First-principles data

At the one-shot HSE06 on r2SCAN+rVV10 orbitals and geometries level, a substrate-free ZrO2 film 8 cation layers thick, cut parallel to the (-101) plane of the monoclinic P21/c crystal (with 3 H2O taken up on each face per 35 Å² cell) (remark: the same calculation in r2SCAN+rVV10 missed its lab check) shows a surface energy γ (mean of both faces, relative to the crystal and free H2O at 0 K) of -0.21 J m⁻² and an average adsorption energy E_ads per H2O molecule, referenced to the clean slab (negative if favourable) of -1.161 eV.

According to LDA on r2SCAN+rVV10 geometries, a free-standing (101) film of 5 cation layers cut from tetragonal (P42/nmc) Hf0.5Zr0.5O2 (indexed on a 3.6 × 3.6 × 5.2 Å cell, Hf and Zr in alternate planes, at +3% biaxial strain, bare) (remark: not checked against measurements; it may have no barrier to the lower form; only metastable) has a surface energy γ (mean of both faces, relative to the equally strained crystal) of 1.54 J m⁻², an energy difference ΔE relative to the undeformed monoclinic (P21/c) bulk crystal of 613.5 meV per cation and an E_vac at the face with positive polarisation charge referenced to E_vac at the face with negative polarisation charge of -0.11 eV.

According to PBEsol on r2SCAN+rVV10 geometries, a freestanding (100)-oriented antipolar Pbca HfO2 thin film with a thickness of 12 cation layers (indexed on a 10.0 × 5.2 × 5.0 Å cell, bare) (remark: not checked against measurements) has a surface energy γ (mean of both faces) of 1.95 J m⁻², a ΔE_tot w.r.t. the bulk P21/c phase of 308.6 meV per cation, a relative energy of the parent bulk polymorph, referenced to bulk monoclinic P21/c of 42.3 meV per cation and an absolute electrostatic potential energy difference between the vacuum regions on either side of the slab of 0.00 eV.